At the G0W0 from r²SCAN level, MgGe(BO3)2 (P-31c) shows a calculated difference between the direct and fundamental G0W0 band gaps without excitonic effects of 0.00 eV. According to G0W0 from r²SCAN, CaBa₂B₆O₁₂ (R3̄m, #166) has a calculated difference between the direct and fundamental G0W0 band gaps without excitonic effects of 0.11 eV.